{"compound": "crystal of GeO2 with aluminum doping of 10^15.3 per cm³, thermally annealed at 900 °C following 1250 °C growth at anion share 1 under hydrogen at 10^0 bar", "method": "VASP (PBEsol)", "remark": "hydrogen from H2 or its compound with the anion, whichever gives it the lower chemical potential", "acceptor level [eV]": 0.112}
{"compound": "HfN/HfO2 (2.5 nm)/SiO2 (0.4 nm) with 2 Al in the cap plane and 2 N in the oxygen plane", "method": "Tsu-Esaki tunnelling with the PBEsol/HSE06 barrier and PBEsol band mass", "log10 of the gate leakage [A/cm²]": -11.6}
{"compound": "C-doped GaAs (10^15.5 cm⁻³) grown at 550 °C with an anion share of 0.42", "method": "HSE (33% exact exchange) defect and phase energies with PBEsol corrections in mass action", "supersaturation [eV]": 1.24}
{"compound": "GaSb:Ge (N_Ge = 10^18.1 cm⁻³, T_growth = 520 °C, anion share = 0)", "method": "Our DFT code (r²SCAN)", "remark": "in holes, at the solubility limit", "log10 of the doping limit per cm³": 20.61}